Calculated properties

Formula	Symmetry	Theory	Formation enthalpy [eV/atom]
Sc$_3$Co$_2$In$_3$	P-62m	r2SCAN	-0.37